formula, system, method, remark, ΔE_tot w.r.t. the rutile-type phase [meV per formula unit]
brookite-type TiO2 in which zirconium replaces 5 of the titanium atoms in 8 formula units, "one quasi-random cell, stress-free", PBEsol, the same calculation in r2SCAN+rVV10 missed its lab check; these methods wrongly put other TiO2 phases below rutile; the brookite cell's phonons weren't tested, -43.8
brookite TiO2 with 2 Zn for Ti and 2 O vacancies in 8 formula units, "lowest arrangement found, stress-free", PBEsol, the same calculation in r2SCAN+rVV10 missed its lab check; the rutile cell is probably only metastable; these methods wrongly put other TiO2 phases below rutile; the brookite cell's phonons weren't tested, -112.8